{"compound": "(0001)-oriented MoPd3 surface", "space_group": "R-3m, No. 166", "method": "r2SCAN meta-GGA", "surface energy [J/m²]": 1.4}
{"compound": "Cu2ZnIn2S5", "space_group": "Cm", "system": "(010) surface", "method": "r2SCAN meta-GGA", "surface energy [J/m²]": 0.6}
{"compound": "Ce2Zr2O7", "space_group": "Fd-3m", "system": "(110) surface", "method": "r2SCAN meta-GGA", "remark": "may be polar", "surface energy [J/m²]": 1.3}
{"compound": "(0001)-oriented 6H-perovskite Ba3MgIr2O9 surface", "method": "r2SCAN meta-GGA", "surface energy [J/m²]": 1.2}
{"compound": "Sr2CaAs2", "space_group": "Ibam", "system": "(001) surface", "method": "r2SCAN+rVV10", "surface energy [J/m²]": 0.7}
{"compound": "(310)-oriented Mg3SnO surface", "space_group": "Pm-3m, No. 221", "method": "r2SCAN meta-GGA", "surface energy [J/m²]": 0.9}
{"compound": "(331)-oriented ordered In0.75Al0.25P surface", "space_group": "P-43m, No. 215", "method": "r2SCAN meta-GGA", "remark": "may be polar", "surface energy [J/m²]": 1.0}
{"compound": "(010)-oriented kappa-Al2O3 surface", "method": "r2SCAN meta-GGA", "surface energy [J/m²]": 1.9, "experiment": "Al2O3 (phase not stated): mean surface energy 0.905 J/m² (polycrystal)"}
{"compound": "(401)-oriented Cr3Rh7 surface", "space_group": "C2/m, No. 12", "method": "r2SCAN meta-GGA", "surface energy [J/m²]": 2.6}
{"compound": "(110)-oriented Hg4BeS5 surface", "space_group": "I-4, No. 82", "method": "r2SCAN meta-GGA", "surface energy [J/m²]": 0.4}
{"compound": "(012)-oriented BaAg2F4 surface", "space_group": "Pnma, No. 62", "method": "r2SCAN meta-GGA", "surface energy [J/m²]": 0.4}
{"compound": "(10-12)-oriented Ba3BiBO3 surface", "space_group": "P63/mmc, No. 194", "method": "r2SCAN+rVV10", "surface energy [J/m²]": 0.8}
{"compound": "(3-2-12)-oriented Ca3Al2O6 surface", "space_group": "R-3, No. 148", "method": "r2SCAN meta-GGA", "remark": "perhaps lowered by a distortion", "surface energy [J/m²]": 1.4}
{"compound": "As2TeSe2", "space_group": "C2/m", "system": "(201) surface", "method": "r2SCAN meta-GGA", "surface energy [J/m²]": 0.1}
{"compound": "(20-1)-oriented Ba2CaSn2N2 surface", "space_group": "P21/m, No. 11", "method": "r2SCAN meta-GGA", "surface energy [J/m²]": 0.5}
{"compound": "(103)-oriented La2ThSe5 surface", "space_group": "Pnma, No. 62", "method": "r2SCAN meta-GGA", "remark": "perhaps lowered by a distortion", "surface energy [J/m²]": 0.6}
{"compound": "Cu2MgSiSe3S", "space_group": "Cm", "system": "(111) surface", "method": "r2SCAN+rVV10", "surface energy [J/m²]": 0.7}
{"compound": "(10-12)-oriented Pd4Ta2O9 surface", "space_group": "P-3c1, No. 165", "method": "r2SCAN+U", "remark": "perhaps lowered by a distortion", "surface energy [J/m²]": 0.7}
{"compound": "FeSi3", "space_group": "P21/m", "system": "(10-1) surface, no spin", "method": "r2SCAN meta-GGA", "surface energy [J/m²]": 1.6}
{"compound": "(11-21)-oriented SrGaAsO surface", "space_group": "P63mc, No. 186", "method": "r2SCAN meta-GGA", "surface energy [J/m²]": 0.8}
{"compound": "CoBe2", "space_group": "Cmcm", "system": "(010) surface, no spin", "method": "r2SCAN meta-GGA", "surface energy [J/m²]": 2.7}
{"compound": "(111)-oriented PbTe2 surface", "space_group": "I4/mcm, No. 140", "method": "r2SCAN+rVV10", "surface energy [J/m²]": 0.4}
{"compound": "(01-12)-oriented FeCo3Al2 surface", "space_group": "P-3m1, No. 164", "method": "r2SCAN+rVV10", "surface energy [J/m²]": 2.7}
{"compound": "(10-12)-oriented RaAl2O4 surface", "space_group": "P6322, No. 182", "method": "r2SCAN meta-GGA", "surface energy [J/m²]": 1.5}
{"compound": "La4Co", "space_group": "I41/amd", "system": "(503) surface, no spin", "method": "r2SCAN+rVV10", "surface energy [J/m²]": 0.9}
{"compound": "(20-21)-oriented Ta2CuGa3 surface", "space_group": "P63/mmc, No. 194", "method": "r2SCAN meta-GGA", "surface energy [J/m²]": 1.8}
{"compound": "(110)-oriented AgCu2AsTe4 surface", "space_group": "I-42m, No. 121", "method": "r2SCAN meta-GGA", "surface energy [J/m²]": 0.3}
{"compound": "Cu3Mg2SbO6", "space_group": "R-3c", "system": "(10-11) surface", "method": "r2SCAN meta-GGA", "remark": "may be polar", "surface energy [J/m²]": 1.4}
{"compound": "(023)-oriented Ti4SiN2 surface", "space_group": "Cmcm, No. 63", "method": "GGA-PBEsol", "surface energy [J/m²]": 2.3}
{"compound": "Cr8O21", "space_group": "P1", "system": "(011) surface", "method": "r2SCAN meta-GGA", "surface energy [J/m²]": 0.4}
{"compound": "(100)-oriented Y4CN surface", "space_group": "C2/m, No. 12", "method": "r2SCAN meta-GGA", "surface energy [J/m²]": 1.0}
{"compound": "(11-1)-oriented pseudowollastonite-type BaGeO3 surface", "method": "r2SCAN meta-GGA", "surface energy [J/m²]": 0.6}